Computed values

| formula | space group | system | functional | average DOS within approximately ±0.4 eV of the Fermi level [states/eV per atom] |
|---|---|---|---|---|
| Ti3B2 | P4/mbm | neutral C interstitial, 30-atom simulation cell | DFT (r2SCAN) | 0.821 |